The band of the N-C stretch of CH3 bonded to N (mixed with the C-C stretch of CH3 bonded to C; one mode per cell) at the reacting site after the step (O)2Hf(NEtMe)2* + H2O → (O)2Hf(NEtMe)(OH)* + HNEtMe (earlier: Hf(NEtMe)4 binds at O-H and loses NEtMe as HNEtMe, then the grafted group loses NEtMe as HNEtMe to another O-H) on amorphous SiO₂ surface model (OH coverage = 4.1 nm⁻²) (slab model with a cell area of 1.5 nm²) was studied in r2SCAN+rVV10 (remark: not checked against measurements; one small patch, and a learned potential made the glass; the product may have lower forms), where its infrared intensity (per cell, field normal to the surface) equals 0.9 km/mol.